Calculated properties

Compound & System & Method & Remark & Energy of the transition state less that on the clean surface, both relative to the gas [eV] \\
\hline
the reaction BCl3* → BCl2* + Cl* on Mo(321) precovered with 23.4 B per nm² & 1.11 nm² cell & r²SCAN+rVV10//rev-vdW-DF2 & the same calculation in rev-vdW-DF2 missed its lab check on clean surfaces' barriers; the layer has a lower arrangement that the search missed; the saddle has no imaginary mode on a rigid slab; the surface itself rearranges; counts from the reactant's rearranged layer; the clean surface was searched harder than the layer & 1.65 \\
reaction Ru(cymene)(chd)* + O* → Ru(cyclo[C(CH(CH2)(CH3))CHCHC(CH3)CHCH])(chd)* + OH* on Ru(10-15) precovered with 5.9 O per nm² & 1.69 nm² cell, chd: 1,3-cyclohexadiene, cymene: p-cymene & RPBE//rev-vdW-DF2 & the layer rearranges into a higher form than its reference, and a lower one may exist; the search may have missed a lower arrangement of the layer; the clean surface's cell may differ in width & 3.32 \\
dissociation of adsorbed N$_{2}$H$_{4}$ into 2 adsorbed NH$_{2}$ on Rh(111) with 7.9 preadsorbed NH per nm² & simulation cell of 1.01 nm² in the surface plane & rev-vdW-DF2 & this method missed its lab check on clean surfaces' barriers; the barrier may be too high, as the path starts above the reactants' lowest state; the layer rearranges into a higher form than its reference, and a lower one may exist & 1.42 \\